First-principles data

Cs₄H₂FBr [Pmmm] by DFT (PBEsol) → formation enthalpy -1.21 eV/atom
ScSiTe₃ [P3̄1m] by rev-vdW-DF2 → stiffness matrix element C13 11.14 GPa, stiffness matrix element C33 30.35 GPa, stiffness matrix element C44 11.43 GPa, Poisson's ratio νH in the Hill approximation 0.229